Computed values

SiN(CH₃)₂ on (010)-oriented NiSi with a mixed Ni/Si terminating layer (crystal axes chosen so that b < a < c); rev-vdW-DF2; shortest interfacial N–Si bond, adsorbate N to surface Si: 1.92 Å; shortest interfacial Si–Ni bond, adsorbate Si to surface Ni: 2.26 Å; nearest-neighbour distance from adsorbate Si to surface Si: 2.36 Å; longest C-N bond length in the adsorbate: 1.49 Å; N-Si bond length of the adsorbed species: 1.99 Å